Relaxed structures from a DFT study of an extra O atom in amorphous Mo2C

They can include metastable forms, forms that only their symmetry keeps from distorting, and reference structures, such as a clean host or a free molecule. Many lattices were held, and may come from another functional. Learned potentials proposed many of the starting structures, and made any amorphous part.

A cell of the glass with one added O atom (36 C, 72 Mo and 1 O atoms), relaxed in r2SCAN:
109
Lattice="10.9858 0.2019 0.1606 0.2023 10.9319 -0.0654 0.1575 -0.0646 11.2716" pbc="T T T"
C 1.86 0.212 0.15
Mo 10.877 1.368 0.155
C 6.784 1.744 0.219
Mo 1.265 6.606 0.324
Mo 0.889 9.47 0.336
Mo 6.143 8.875 0.41
Mo 2.887 1.902 0.545
Mo 5.608 6.049 0.922
C 9.677 2.991 0.99
Mo 0.537 3.778 0.987
Mo 9.16 9.949 1.042
Mo 5.57 3.331 1.066
Mo 8.245 4.641 1.06
Mo 8.327 7.358 1.088
C 10.479 7.956 1.12
Mo 5.406 0.549 1.47
Mo 3.455 8.081 1.492
Mo 8.36 1.469 1.557
Mo 3.248 4.741 1.783
C 4.849 9.558 2.032
C 10.695 11.106 1.96
C 1.3 5.516 2.11
Mo 2.915 10.522 2.078
C 2.207 2.948 2.217
C 7.583 9.083 2.202
C 6.628 4.646 2.317
Mo 10.261 6.267 2.488
Mo 0.98 1.316 2.738
Mo 0.415 8.899 2.84
C 4.061 6.702 2.938
Mo 5.933 7.939 2.975
Mo 9.644 3.458 3.185
Mo 3.821 2.262 3.455
Mo 7.535 10.749 3.509
C 5.583 0.999 3.561
Mo 6.684 2.781 3.556
Mo 5.021 4.975 3.612
Mo 2.013 6.742 3.564
C 8.481 1.708 3.685
Mo 1.136 4.053 3.676
Mo 8.623 8.185 3.849
Mo 7.722 5.54 3.912
Mo 4.708 10.355 4.067
C 2.557 0.594 4.171
C 10.6 7.48 4.167
Mo 9.883 0.158 4.29
Mo 1.895 9.695 4.694
C 6.92 7.389 4.795
C 4.971 3.266 4.931
C 1.597 5.463 5.137
C 10.57 3.682 5.155
Mo 4.847 7.087 5.212
C 8.665 9.778 5.162
Mo 0.891 1.709 5.3
Mo 10.058 5.76 5.3
O 3.276 8.398 5.479
Mo 8.622 2.872 5.598
Mo 5.768 1.407 5.783
Mo 3.398 4.554 5.831
Mo 6.701 9.27 5.924
C 8.193 4.973 5.962
Mo 10.4 8.602 5.977
C 10.104 1.112 6.21
C 4.997 10.452 6.165
Mo 3.1 0.773 6.346
Mo 6.276 4.204 6.283
Mo 1.976 7.01 6.388
C 2.397 2.752 6.615
Mo 0.864 4.133 6.602
Mo 7.514 6.823 6.791
Mo 8.397 0.168 6.864
Mo 0.795 10.465 7.039
C 5.572 7.778 7.087
Mo 3.756 9.068 7.409
Mo 4.05 2.937 7.891
Mo 4.902 5.873 7.882
Mo 10.481 6.786 7.885
Mo 10.104 2.231 7.983
Mo 6.973 2.255 7.997
Mo 8.756 4.591 8.015
Mo 5.293 0.083 8.183
C 3.16 7.145 8.236
Mo 8.584 8.857 8.236
C 10.749 8.94 8.258
C 10.785 4.396 8.547
Mo 1.866 5.635 8.725
C 8.551 1.097 8.847
C 0.561 1.007 8.912
Mo 6.154 8.59 8.88
Mo 2.565 0.534 8.987
Mo 1.687 8.441 9.008
Mo 1.239 2.986 9.454
Mo 10.265 10.748 9.512
C 3.235 2.421 9.724
Mo 6.205 4.42 9.67
Mo 7.582 6.621 9.956
C 8.296 4.625 10.124
Mo 5.221 1.736 10.201
Mo 4.255 7.027 10.178
C 5.726 10.372 10.245
Mo 10.274 5.395 10.324
Mo 10.218 8.015 10.284
Mo 7.665 10.906 10.254
Mo 8.601 2.574 10.38
Mo 3.642 4.375 10.489
C 8.191 8.748 10.482
C 1.397 4.746 10.58
Mo 3.801 9.914 10.592
C 2.637 8.161 10.907

A cell of the glass with one added O atom (36 C, 72 Mo and 1 O atoms), relaxed in r2SCAN:
109
Lattice="11.0357 -0.1371 0.2973 -0.1368 11.0292 0.0836 0.2984 0.0854 11.1319" pbc="T T T"
Mo 2.183 8.789 0.243
Mo 1.972 0.849 0.51
Mo 1.991 5.609 0.478
Mo 4.411 7.106 0.467
Mo 8.424 4.036 0.806
Mo 9.295 0.953 0.989
C 7.599 8.167 0.959
Mo 6.504 0.507 1.377
Mo 0.298 2.987 1.459
C 0.027 5.041 1.471
C 0.184 0.635 1.732
C 5.543 2.623 1.773
Mo 10.81 6.894 1.764
Mo 3.226 3.241 1.89
C 3.536 5.658 2.003
Mo 3.657 10.263 1.979
C 3.346 1.208 2.065
Mo 5.578 4.756 2.071
Mo 5.87 8.77 2.113
Mo 8.748 9.34 2.197
Mo 7.716 6.525 2.394
Mo 0.625 9.648 2.486
C 8.193 0.297 2.626
Mo 2.734 7.637 2.703
C 7.58 4.463 2.768
Mo 7.565 2.408 3.047
Mo 1.543 5.153 3.067
C 1.556 3.111 3.209
C 10.054 8.167 3.296
Mo 1.674 1.058 3.369
Mo 4.937 1.68 3.472
C 4.144 8.839 3.552
Mo 9.926 0.972 3.719
Mo 9.19 4.985 4.114
Mo 4.061 5.302 4.132
Mo 5.784 7.346 4.24
Mo 0.464 7.506 4.264
Mo 7.547 10.219 4.417
Mo 4.989 10.416 4.512
C 9.127 2.861 4.572
C 0.168 5.414 4.601
C 7.56 6.269 4.571
Mo 0.136 3.304 4.758
Mo 6.441 4.387 4.835
Mo 2.249 9.925 4.771
Mo 3.029 2.996 4.884
C 3.371 0.821 5.028
Mo 8.716 7.948 5.061
Mo 3.503 7.836 5.427
C 9.202 0.319 5.592
Mo 7.463 1.667 5.569
Mo 10.752 10.057 5.777
Mo 1.903 5.447 5.914
C 4.628 3.95 6.093
Mo 4.964 1.681 6.301
C 1.573 3.407 6.307
C 10.464 8.015 6.3
C 6.128 10.865 6.278
Mo 8.651 3.617 6.556
Mo 5.877 8.729 6.588
Mo 10.336 5.861 6.724
Mo 7.469 6.059 6.696
Mo 1.497 1.294 6.795
C 1.454 10.247 6.926
Mo 4.788 5.924 7.01
Mo 3.764 10.41 7.028
Mo 1.216 8.232 7.088
Mo 8.246 10.055 7.081
C 2.831 6.878 7.155
C 7.733 8.05 7.191
Mo 9.886 1.363 7.331
Mo 3.192 3.447 7.673
Mo 6.073 3.605 7.768
Mo 0.235 3.886 7.762
Mo 6.53 0.171 8.317
Mo 9.473 7.747 8.266
O 9.274 3.088 8.444
C 6.409 5.619 8.583
Mo 3.715 8.063 8.644
C 5.215 9.485 8.553
C 8.759 0.191 8.739
C 2.276 1.711 8.729
Mo 1.958 5.759 8.668
Mo 10.638 10.19 8.659
C 10.654 5.827 8.943
Mo 8.57 5.06 9.001
Mo 6.566 7.712 9.028
Mo 2.071 10.532 9.133
Mo 4.32 1.26 9.258
C 4.503 3.3 9.394
Mo 4.445 5.36 9.603
Mo 0.366 1.716 9.655
Mo 0.748 7.782 9.814
Mo 8.276 1.818 10.016
C 9.985 8.796 10.108
C 2.963 7.015 10.225
Mo 2.54 3.284 10.347
C 7.502 3.813 10.349
C 6.323 0.853 10.43
Mo 8.272 9.946 10.47
Mo 5.347 9.84 10.655
Mo 10.975 4.731 10.787
Mo 6.734 5.761 10.823
C 3.492 10.731 10.847
Mo 5.845 2.895 10.928
Mo 9.186 6.982 10.928
C 10.162 2.805 11.12
C 6.755 8.14 11.178
Mo 10.997 10.12 11.457
